Calculated properties

crystal & symmetry & system & theory & remark & result & experimental value \\
\hline
CaSn2(OH)6 & R-3 & - & DFT (r2SCAN) & - & volumetric mass density 3.26 g/cm³; energy above the lowest-energy combination of other phases 57 meV atom⁻¹; crystal binding energy relative to isolated atoms 4.07 eV/atom & - \\
TiMoRe2 & P4/mmm & - & DFT (r2SCAN) & - & E$_{f}$ -0.33 eV/atom & - \\
HgBeTe2 & I-42d & wavelength: 10600 & at 10600 nm, r2SCAN carried to HSE06's gap by Miller's rule & - & max. d$_{eff}$ (phase-matched, λ = 10600 nm) 71.20 pm/V; d_eff²/n³ for phase-matched SHG at 10600 nm 203.29 pm²/V²; orientationally averaged second-order non-linear coefficient d for a 10600 nm pump 60.21 pm/V; largest nonlinear optical coefficient d at 10600 nm with all waves polarised in the same direction 82.27 pm/V & - \\
Al$_{4}$Ti$_{3}$SnTa$_{2}$Nb$_{2}$O$_{24}$ & Pm & gap: own, wavelength: 193, period: 100, width: 30, height: 150 & r2SCAN with the gap of VASP's r2SCAN, with independent particles & - & film refractive index at 193 nm 1.85; imaginary part of the film's refractive index at 193 nm 0.90 & - \\
Ga2Si2O7 & P21/c & - & hybrid DFT (HSE06) & - & calculated direct gap E$_{g}$^dir 5.84 eV; calculated band gap with SOC 5.81 eV; volumetric mass density 4.21 g/cm³; energy above the lowest-energy combination of other phases 41 meV atom⁻¹ & - \\
YGe$_{2}$ & I4$_{1}$/amd & (105) surface & DFT (PBEsol) & - & WF 4.01 eV & - \\
Be$_{2}$SiCN$_{4}$ & I-42m & - & DFT (r2SCAN) & - & bulk modulus K 286 GPa & - \\
WP$_{2}$ & Cmce & - & rev-vdW-DF2 & - & volumetric mass density 8.80 g/cm³; total density of states (TDOS) at E$_{F}$ 0.858 per eV per atom & WP2 (phase not stated): density 9.17 g/cm³ (X-ray) \\
SiPCl & P3m1 & - & DFT (r2SCAN) & - & volume 23.6 A^3/atom & - \\
Cu$_{2}$MnTi$_{2}$O$_{8}$ & C2/m & - & r2SCAN+U & the magnetic order is undecided & magnetization M 0.00 Bohr magnetons per atom & - \\
IrAsS & R3m & temperature: 300 & r2SCAN+D4 & - & r2SCAN BTE lattice thermal conductivity along c at room temperature 35.33 W/m-K & - \\
CuHgZn & Imma & - & r2SCAN+rVV10 & - & volumetric mass density 12.04 g/cm³; energy above the lowest-energy combination of other phases 101 meV atom⁻¹; crystal binding energy relative to isolated atoms 2.16 eV/atom; total density of states (TDOS) at E$_{F}$ 0.22 per eV per atom & - \\
Be$_{2}$GeSiN$_{4}$ & P-4m2 & (001) surface & DFT (r2SCAN) & - & surface energy γ 2.74 J m-2 & - \\
LuHfHO$_{3}$ & R3m & - & DFT (r2SCAN) & - & bulk modulus K 200 GPa & - \\
YAg$_{3}$Te$_{3}$ & R-3 & - & G0W0 with spin-orbit coupling & - & calculated E$_{gap}$ 1.68 eV & - \\
SnGe$_{2}$O$_{6}$ & P321 & - & DFT (r2SCAN) & - & volume 10.1 A^3/atom & - \\